DFT results

formula	space group	method	remark	formation energy [eV per atom]
hexagonal CaYPt$_{4}$Ga$_{2}$	P-6m2, No. 187	PBEsol	-	-0.9
PtNi2Co3	P4/mmm	PET-OMat-S (machine-learned potential)	-	0.0
monoclinic SnSi$_{6}$C	Cm, No. 8	PET-OMAD-S (machine-learned potential)	-	0.2
rhombohedral La$_{2}$Cu	R-3m, No. 166	LDA	doubtful: it includes the strain energy of another functional's geometry	0.1
tetragonal AgPdCuSn	I-4m2, No. 119	rev-vdW-DF2	-	0.0
orthorhombic Sn$_{2}$Si$_{2}$CGe$_{3}$	Pmm2, No. 25	vdW-DF3-opt2	-	0.3
monoclinic NaTlTeSe$_{4}$	Cm, No. 8	MACE-MPA-0 (machine-learned potential)	-	-0.3
monoclinic ordered Mg$_{0.25}$Cd$_{0.25}$Zn$_{0.5}$Se$_{0.75}$S$_{0.25}$	Cm, No. 8	r²SCAN	-	-1.0
cubic CoNi$_{3}$S$_{4}$	P-43m, No. 215	r²SCAN+rVV10	-	-0.5
AgZn2BO4	I-42m	HSE06	-	-1.5
RuPt	Pmma	PBEsol	-	0.1
orthorhombic ordered Ge$_{0.75}$Si$_{0.25}$O$_{2}$	Immm, No. 71	SCAN+rVV10	doubtful: it includes the strain energy of another functional's geometry	-2.2
NaCaScF6	P3	r²SCAN	-	-4.0
TiNb2V	F-43m	PBEsol	-	0.1
rhombohedral Ga$_{2}$Al$_{5}$As$_{5}$Bi$_{2}$	R3m, No. 160	optB88-vdW	doubtful: it includes the strain energy of another functional's geometry	-0.3
tetragonal Sn$_{2}$PbSSeTe	I4mm, No. 107	GAM	-	-0.3
monoclinic MgNbVO$_{2}$F$_{8}$	Cm, No. 8	SCAN+rVV10	-	-3.3
MgLi2SiSe4	I-42m	PET-OMAD-S (machine-learned potential)	-	-1.0
Cd2SeTe	I-42d	PBEsol	-	-0.5
As4Te4SeS	P2/m	LDA	-	-0.1
tetragonal Ru$_{3}$ZnSi$_{2}$	P4/mmm, No. 123	r²SCAN-L	doubtful: it includes the strain energy of another functional's geometry	-0.4
trigonal SiSbH	P3m1, No. 156	rev-vdW-DF2	-	0.2
trigonal Hg$_{3}$Sb$_{2}$AsP$_{3}$	P31m, No. 157	HSE06+D3(BJ)	doubtful: it relaxed to a cell whose proportions differ from the given one's by over 8%	0.2
orthorhombic ZrHf$_{2}$C$_{2}$	Immm, No. 71	SG4	-	-0.8